{"formula": "Al5BN3As3", "sg": "P3m1", "case": "neutral Al vacancy (V_Al) (site 5 of 5), 48-site supercell, all Δμ = 0 relative to the elemental phases", "xc": "vdW-DF3-opt1", "remark": "doubtful: it includes the strain energy of another functional's geometry", "formation energy [eV]": -0.26}
{"formula": "Ga2Al2AsSb3", "sg": "Pmm2", "case": "neutral antisite As on the Ga sublattice (As_Ga) (next to 2 As and 2 Sb), 32-site supercell, all Δμ = 0 relative to the elemental phases", "xc": "DFT-HSE06", "remark": "doubtful: it includes the strain energy of another functional's geometry", "formation energy [eV]": 1.67}
{"formula": "Ca3Ir2Ga", "sg": "R-3c", "case": "neutral Ir self-interstitial (Ir_i), 24-site supercell, all Δμ = 0 relative to the elemental phases", "xc": "DFT-HSE06", "remark": "doubtful: it includes the strain energy of another functional's geometry", "formation energy [eV]": -0.04}
{"formula": "Rb2PdI2Br4", "sg": "I4/mmm", "case": "neutral Rb vacancy (V_Rb), 36-site supercell, all Δμ = 0 relative to the elemental phases", "xc": "AM05", "remark": "doubtful: it includes the strain energy of another functional's geometry", "formation energy [eV]": 4.01}
{"formula": "Au2SnSb2", "sg": "R-3m", "case": "neutral Sn vacancy (V_Sn), 35-site supercell, all Δμ = 0 relative to the elemental phases", "xc": "DFT-HSE06", "remark": "doubtful: it includes the strain energy of another functional's geometry", "formation energy [eV]": 1.10}
{"formula": "SrNi2Ge", "sg": "P63/mmc", "case": "neutral antisite Ni on the Ge sublattice (Ni_Ge), 32-site supercell, all Δμ = 0 relative to the elemental phases", "xc": "MACE-MPA-0 (machine-learned potential)", "formation energy [eV]": 1.51}
{"formula": "LaPtSi2", "sg": "Cmcm", "case": "neutral La vacancy (V_La), 32-site supercell, all Δμ = 0 relative to the elemental phases", "xc": "DFT-HSE06", "remark": "doubtful: it includes the strain energy of another functional's geometry", "formation energy [eV]": 5.32}
{"formula": "BaTeSe", "sg": "Imm2", "case": "neutral antisite Se on the Te sublattice (Se_Te) (4-fold site), 36-site supercell, all Δμ = 0 relative to the elemental phases", "xc": "DFT-HSE06", "remark": "doubtful: it includes the strain energy of another functional's geometry", "formation energy [eV]": 0.29}
{"formula": "Co3Cu3Al8", "sg": "P-1", "case": "neutral Cu vacancy (V_Cu) (10-fold site), 28-site supercell, all Δμ = 0 relative to the elemental phases", "xc": "DFT (LDA)", "remark": "doubtful: it includes the strain energy of another functional's geometry", "formation energy [eV]": 1.15}
{"formula": "CaPdRhGe2", "sg": "I-4m2", "case": "neutral Ca self-interstitial (Ca_i), 25-site supercell, all Δμ = 0 relative to the elemental phases", "xc": "optB88-vdW", "remark": "doubtful: it includes the strain energy of another functional's geometry", "formation energy [eV]": 3.69}
{"formula": "Pd3Au8", "sg": "C2/m", "case": "neutral Au vacancy (V_Au) (site 1 of 4), 33-atom host supercell, Au-rich regime", "xc": "DFT-HSE06", "remark": "doubtful: it includes the strain energy of another functional's geometry", "formation energy [eV]": 0.97}
{"formula": "TiNiSi4", "sg": "C2/m", "case": "neutral Si vacancy (V_Si) (next to 4 Ni and 6 Si), 36-site supercell, all Δμ = 0 relative to the elemental phases", "xc": "DFT (LDA)", "remark": "doubtful: it includes the strain energy of another functional's geometry", "formation energy [eV]": 1.38}
{"formula": "TaW2SnS8", "sg": "Imm2", "case": "neutral F interstitial, 24-atom cell, from the pure elements", "xc": "DFT (LDA)", "remark": "doubtful: it includes the strain energy of another functional's geometry", "formation energy [eV]": -2.41}
{"formula": "Y3AuAl3Si2", "sg": "P31m", "case": "neutral Au vacancy (V_Au), 54-site supercell, all Δμ = 0 relative to the elemental phases", "xc": "DFT-PBEsol", "formation energy [eV]": 1.45}
{"formula": "YRhPdIn", "sg": "F-43m", "case": "neutral Pd vacancy, 32-atom cell, from the pure elements", "xc": "r2SCAN+SOC", "remark": "doubtful: it includes the strain energy of another functional's geometry", "formation energy [eV]": 0.86}
{"formula": "Hf2Zr4CN5", "sg": "Pmmm", "case": "neutral Zr vacancy (site 1 of 3), 48-atom cell, from the pure elements", "xc": "N12", "remark": "doubtful: it includes the strain energy of another functional's geometry", "formation energy [eV]": 4.88}
{"formula": "GeSi4C2", "sg": "Cm", "case": "neutral Si vacancy (V_Si) (site 1 of 8), 42-site supercell, all Δμ = 0 relative to the elemental phases", "xc": "DFT-HSE06", "remark": "doubtful: it includes the strain energy of another functional's geometry", "formation energy [eV]": -0.28}
{"formula": "La2Au7Al3", "sg": "P2/m", "case": "neutral interstitial B (B_i), 24-site supercell, all Δμ = 0 relative to the elemental phases", "xc": "mBEEF", "remark": "doubtful: it includes the strain energy of another functional's geometry", "formation energy [eV]": 1.96}
{"formula": "CaAuF4", "sg": "I4/mcm", "case": "neutral F vacancy (V_F), 24-site supercell, all Δμ = 0 relative to the elemental phases", "xc": "DFT-r2SCAN", "formation energy [eV]": 2.42}
{"formula": "Sc4AgZn5", "sg": "P4/mmm", "case": "neutral H interstitial, 40-atom cell, from the pure elements", "xc": "DFT-PBEsol", "formation energy [eV]": -0.32}
{"formula": "BiSb2GaTe6", "sg": "Cm", "case": "neutral Te vacancy (V_Te) (site 4 of 6), 30-site supercell, all Δμ = 0 relative to the elemental phases", "xc": "r2SCAN+rVV10", "remark": "doubtful: it includes the strain energy of another functional's geometry", "formation energy [eV]": 1.26}
{"formula": "Ba4GeP", "sg": "Fddd", "case": "neutral P vacancy, 24-atom cell, from the pure elements", "xc": "DFT-r2SCAN", "remark": "doubtful: it includes the strain energy of another functional's geometry", "formation energy [eV]": 3.61}
{"formula": "VPdNi4", "sg": "F-43m", "case": "neutral vanadium vacancy (Vac_V), 24-site supercell, all Δμ = 0 relative to the elemental phases", "xc": "r2SCAN+SOC", "remark": "doubtful: it includes the strain energy of another functional's geometry", "formation energy [eV]": 3.57}
{"formula": "Hf4S2Se5Te", "sg": "P3m1", "case": "neutral S vacancy (V_S) (site 1 of 2), 48-site supercell, all Δμ = 0 relative to the elemental phases", "xc": "rev-vdW-DF2", "remark": "doubtful: it includes the strain energy of another functional's geometry", "formation energy [eV]": 4.74}